First-principles data

| compound | space group | method | remark | E_f [eV atom⁻¹] |
|---|---|---|---|---|
| Pd4Se3S5 | P3m1 | r2SCAN+rVV10 | doubtful: it includes the strain energy of another functional's geometry | -0.32 |
| Mg2CdZnS4 | Amm2 | LDA | - | -1.13 |
| monoclinic La2Zn3Hg3Si2 | C2, no. 5 | SOGGA | - | -0.46 |
| monoclinic TaCr2S6 | C2/m, no. 12 | r2SCAN-L | doubtful: it includes the strain energy of another functional's geometry | -0.93 |
| Sr2Hf2ZrO8 | C2/m | GGA-PBEsol | - | -3.38 |
| Al3B2P5 | Imm2 | AM05 | - | -0.30 |
| tetragonal MgHfZrIn3 | I4/mmm, no. 139 | HSE06 | - | -0.23 |
| double perovskite MgLa2GeO6 | - | SevenNet-l3i5 (machine-learned potential) | - | -2.84 |
| triclinic ScBrCl2 | P1, no. 1 | rVV10 | - | -2.24 |
| monoclinic BaAuO2 | C2/m, no. 12 | r2SCAN+D4 | - | -1.65 |
| LaIn4AgS8 | R3m | r²SCAN | - | -0.98 |
| orthorhombic MoNi3 | Pmmm, no. 47 | rSCAN | - | 0.03 |
| tetragonal ordered GeS0.8Se0.2 | I4/mmm, no. 139 | r²SCAN | - | -0.15 |
| tetragonal CaMg2Ga4 | I4/mmm, no. 139 | PET-MAD-S 1.6 (machine-learned potential) | - | -0.29 |
| orthorhombic Ta6CN5 | Amm2, no. 38 | r2SCAN+SOC | - | -1.21 |
| orthorhombic CoAu5 | Cmmm, no. 65 | HSE06 | not the ground state | -0.04 |
| LiInGe2O6 | R3 | SevenNet-0 (machine-learned potential) | - | -1.65 |
| tetragonal Sr2PdAg | P4/mmm, no. 123 | TM | - | -0.26 |
| trigonal Zr2Ru3Sn | P-3m1, no. 164 | HSE06 | - | -0.87 |
| rhombohedral Zn2HfSnO6 | R3, no. 146 | WC | - | -2.08 |
| tetragonal MgMoIr2 | P4/mmm, no. 123 | GGA-PBEsol | - | -0.33 |
| orthorhombic ordered InAs0.75Sb0.25 | Pmm2, no. 25 | MS-PBEl | - | -0.20 |
| monoclinic Cd4SeS2Te | Cm, no. 8 | HSE06 | - | -0.70 |
| orthorhombic Rb2PdClF2Br | Amm2, no. 38 | GGA-PBEsol | - | -1.75 |
| monoclinic CsRbO2Cl | Cm, no. 8 | LAK | doubtful: it includes the strain energy of another functional's geometry | -1.41 |
| tetragonal VTi3C2N2 | P4/mmm, no. 123 | rev-vdW-DF2 | doubtful: it includes the strain energy of another functional's geometry | -1.37 |
| hexagonal YNiAs | P6_3/mmc, no. 194 | RPA@r2SCAN | - | -1.15 |
| tetragonal MoGeAs | P4/nmm, no. 129 | GGA-PBEsol | - | -0.11 |
| hexagonal RbZnSb | P6_3/mmc, no. 194 | PET-MAD-S 1.6 (machine-learned potential) | - | -0.53 |
| trigonal ZrTiPtSe6 | P3m1, no. 156 | LDA | doubtful: it includes the strain energy of another functional's geometry | -0.94 |
| rhombohedral AlGeSi6 | R3, no. 146 | optB88-vdW | doubtful: it includes the strain energy of another functional's geometry | 0.18 |
| Ag2Ga2S3Te | C2 | r2SCAN+D4 | doubtful: it includes the strain energy of another functional's geometry | -0.57 |